DFT results

Formula, Space group, System, Method, Remark, Result
SrAs, P-62m, electrons, r²SCAN with spin–orbit coupling, "The undoped crystal's own electrons and holes change the coefficient by 10 μV/K or more up to 10¹⁹ per cm³ at 600 K and up to 10¹⁹ at 900 K, and the second set's often at heavier doping and lower temperature too. Those values hang on the gap, and on giving electrons and holes the same relaxation time. r2SCAN usually makes a gap too narrow. HSE06 gives these bands a gap of 0.55 eV", maximum power factor per unit relaxation time (PF/τ) for Seebeck magnitudes ≥ 100 μV/K at 300 K 7.0 ×10¹⁰ W/(m K² s); maximum power factor per unit relaxation time (PF/τ) for Seebeck magnitudes ≥ 100 μV/K at 600 K 30 ×10¹⁰ W/(m K² s); maximum power factor per unit relaxation time (PF/τ) for Seebeck magnitudes ≥ 100 μV/K at 900 K 69 ×10¹⁰ W/(m K² s)
geversite (PtSb₂), -, electron carriers, HSE06 with spin–orbit coupling, -, maximum power factor per unit relaxation time (PF/τ) for Seebeck magnitudes ≥ 100 μV/K at 300 K 9.9 ×10¹⁰ W/(m K² s); maximum power factor per unit relaxation time (PF/τ) for Seebeck magnitudes ≥ 100 μV/K at 600 K 36 ×10¹⁰ W/(m K² s)
Sc₂MoO₆, P4₂/mnm, holes, r²SCAN with spin–orbit coupling, -, peak thermoelectric power factor per relaxation time at 300 K 6.2 ×10¹⁰ W/(m K² s); peak thermoelectric power factor per relaxation time at 600 K 16 ×10¹⁰ W/(m K² s); peak thermoelectric power factor per relaxation time at 900 K 25 ×10¹⁰ W/(m K² s)
Bi₂GeSe₄, R-3m, electron carriers, r²SCAN with spin–orbit coupling, "The undoped crystal's own electrons and holes change the coefficient by 10 μV/K or more up to 10¹⁹ per cm³ at 600 K and up to 10¹⁹ at 900 K, and the second set's often at heavier doping and lower temperature too. Those values, of which some even have their sign reversed, hang on the gap, and on giving electrons and holes the same relaxation time. r2SCAN usually makes a gap too narrow. HSE06 gives these bands a gap of 0.33 eV", maximum power factor per unit relaxation time (PF/τ) for Seebeck magnitudes ≥ 100 μV/K at 600 K 5.7 ×10¹⁰ W/(m K² s)
WMoS₄, P-6m2, electron carriers, HSE06 with spin–orbit coupling, -, peak thermoelectric power factor per relaxation time at 300 K 15 ×10¹⁰ W/(m K² s); peak thermoelectric power factor per relaxation time at 600 K 44 ×10¹⁰ W/(m K² s); peak thermoelectric power factor per relaxation time at 900 K 71 ×10¹⁰ W/(m K² s)
Rb₂MgH₄, Pnma, electron carriers, r²SCAN with spin–orbit coupling, -, peak thermoelectric power factor per relaxation time at 300 K 13 ×10¹⁰ W/(m K² s); peak thermoelectric power factor per relaxation time at 600 K 24 ×10¹⁰ W/(m K² s); peak thermoelectric power factor per relaxation time at 900 K 34 ×10¹⁰ W/(m K² s)
MgCuP, Pnma, electron carriers, HSE06 with spin–orbit coupling, -, peak thermoelectric power factor per relaxation time at 300 K 4.7 ×10¹⁰ W/(m K² s); peak thermoelectric power factor per relaxation time at 600 K 13 ×10¹⁰ W/(m K² s); peak thermoelectric power factor per relaxation time at 900 K 26 ×10¹⁰ W/(m K² s)
Lu₃TaO₇, C222₁, holes, HSE06 with spin–orbit coupling, -, maximum power factor per unit relaxation time (PF/τ) for Seebeck magnitudes ≥ 100 μV/K at 300 K 6.8 ×10¹⁰ W/(m K² s)
SiO2, P21/c, electrons, HSE06 with spin–orbit coupling, -, peak thermoelectric power factor per relaxation time at 300 K 3.1 ×10¹⁰ W/(m K² s); peak thermoelectric power factor per relaxation time at 600 K 8.5 ×10¹⁰ W/(m K² s); peak thermoelectric power factor per relaxation time at 900 K 16 ×10¹⁰ W/(m K² s)
Rb2ZrF6, P-3m1, holes, HSE06 with spin–orbit coupling, "The holes are so heavy that they may hop rather than move in bands, which the calculation assumes", peak thermoelectric power factor per relaxation time at 300 K 13 ×10¹⁰ W/(m K² s); peak thermoelectric power factor per relaxation time at 600 K 13 ×10¹⁰ W/(m K² s); peak thermoelectric power factor per relaxation time at 900 K 13 ×10¹⁰ W/(m K² s)
SrPtGeO₅, C2/c, electron carriers, HSE06 with spin–orbit coupling, -, peak thermoelectric power factor per relaxation time at 300 K 5.0 ×10¹⁰ W/(m K² s); peak thermoelectric power factor per relaxation time at 600 K 13 ×10¹⁰ W/(m K² s); peak thermoelectric power factor per relaxation time at 900 K 21 ×10¹⁰ W/(m K² s)
AgGaSeS, Cc, electron carriers, HSE06 with spin–orbit coupling, -, peak thermoelectric power factor per relaxation time at 300 K 1.6 ×10¹⁰ W/(m K² s); peak thermoelectric power factor per relaxation time at 600 K 4.3 ×10¹⁰ W/(m K² s); peak thermoelectric power factor per relaxation time at 900 K 7.7 ×10¹⁰ W/(m K² s)
beta-Li3TaO4, C2/c, electrons, HSE06 with spin–orbit coupling, -, peak thermoelectric power factor per relaxation time at 300 K 11 ×10¹⁰ W/(m K² s); peak thermoelectric power factor per relaxation time at 600 K 19 ×10¹⁰ W/(m K² s); peak thermoelectric power factor per relaxation time at 900 K 21 ×10¹⁰ W/(m K² s)
Cu₂GaBS₄, I-4, holes, r²SCAN with spin–orbit coupling, -, peak thermoelectric power factor per relaxation time at 300 K 24 ×10¹⁰ W/(m K² s); peak thermoelectric power factor per relaxation time at 600 K 50 ×10¹⁰ W/(m K² s); peak thermoelectric power factor per relaxation time at 900 K 59 ×10¹⁰ W/(m K² s)
AgAlP₂S₆, C2, electron carriers, r²SCAN with spin–orbit coupling, -, maximum power factor per unit relaxation time (PF/τ) for Seebeck magnitudes ≥ 100 μV/K at 300 K 2.7 ×10¹⁰ W/(m K² s)
PdGeS, Pca2₁, holes, HSE06 with spin–orbit coupling, -, peak thermoelectric power factor per relaxation time at 300 K 16 ×10¹⁰ W/(m K² s); peak thermoelectric power factor per relaxation time at 600 K 43 ×10¹⁰ W/(m K² s); peak thermoelectric power factor per relaxation time at 900 K 69 ×10¹⁰ W/(m K² s)
FeSi₄P₄, P1, holes, HSE06 with spin–orbit coupling, -, maximum power factor per unit relaxation time (PF/τ) for Seebeck magnitudes ≥ 100 μV/K at 300 K 7.8 ×10¹⁰ W/(m K² s)
AgRhSe₂, R-3m, holes, HSE06 with spin–orbit coupling, -, peak thermoelectric power factor per relaxation time at 300 K 4.0 ×10¹⁰ W/(m K² s); peak thermoelectric power factor per relaxation time at 600 K 13 ×10¹⁰ W/(m K² s); peak thermoelectric power factor per relaxation time at 900 K 25 ×10¹⁰ W/(m K² s)
bowieite (Rh₂S₃), -, holes, r²SCAN with spin–orbit coupling, "The undoped crystal's own electrons and holes change the coefficient by 10 μV/K or more up to 10¹⁹ per cm³ at 600 K and up to 10²⁰ at 900 K, and the second set's often at heavier doping and lower temperature too. Those values hang on the gap, and on giving electrons and holes the same relaxation time. r2SCAN usually makes a gap too narrow. HSE06 gives these bands a gap of 1.15 eV", peak thermoelectric power factor per relaxation time at 300 K 9.6 ×10¹⁰ W/(m K² s); peak thermoelectric power factor per relaxation time at 600 K 28 ×10¹⁰ W/(m K² s); peak thermoelectric power factor per relaxation time at 900 K 44 ×10¹⁰ W/(m K² s)
BaAu2Se2, I41/amd, holes, HSE06 with spin–orbit coupling, -, peak thermoelectric power factor per relaxation time at 300 K 12 ×10¹⁰ W/(m K² s); peak thermoelectric power factor per relaxation time at 600 K 29 ×10¹⁰ W/(m K² s); peak thermoelectric power factor per relaxation time at 900 K 42 ×10¹⁰ W/(m K² s)
Sr4ZrN4, P-1, electrons, r²SCAN with spin–orbit coupling, -, peak thermoelectric power factor per relaxation time at 300 K 2.6 ×10¹⁰ W/(m K² s); peak thermoelectric power factor per relaxation time at 600 K 7.1 ×10¹⁰ W/(m K² s); peak thermoelectric power factor per relaxation time at 900 K 12 ×10¹⁰ W/(m K² s)
Sr₂P₂O₇, Pnma, holes, r²SCAN with spin–orbit coupling, -, peak thermoelectric power factor per relaxation time at 300 K 7.7 ×10¹⁰ W/(m K² s); peak thermoelectric power factor per relaxation time at 600 K 12 ×10¹⁰ W/(m K² s); peak thermoelectric power factor per relaxation time at 900 K 15 ×10¹⁰ W/(m K² s)
monoclinic K₂TeCl₆, -, electron carriers, r²SCAN with spin–orbit coupling, -, peak thermoelectric power factor per relaxation time at 300 K 6.1 ×10¹⁰ W/(m K² s); peak thermoelectric power factor per relaxation time at 600 K 8.7 ×10¹⁰ W/(m K² s); peak thermoelectric power factor per relaxation time at 900 K 8.2 ×10¹⁰ W/(m K² s)
Cs₂Li₁₄Pb₃O₁₄, Immm, holes, r²SCAN with spin–orbit coupling, -, peak thermoelectric power factor per relaxation time at 300 K 9.6 ×10¹⁰ W/(m K² s); peak thermoelectric power factor per relaxation time at 600 K 17 ×10¹⁰ W/(m K² s); peak thermoelectric power factor per relaxation time at 900 K 18 ×10¹⁰ W/(m K² s)